formula	symmetry	system	functional	result
B2 ZnZr	-	-	optB86b-vdW	density of states within about 0.2 eV of the Fermi energy 0.292 states/eV per atom; Fermi velocity averaged over the Fermi surface 3.234 10⁵ m/s
cubic vanadium monoxide	#221	same cell size and shape as NbO	DFT-PBEsol	density of states within about 0.2 eV of the Fermi energy 0.779 states/eV per atom; spin polarization near E<sub>F</sub> 24.97 %; largest single-site spin moment (m<sub>max</sub>) 0.152 Bohr magnetons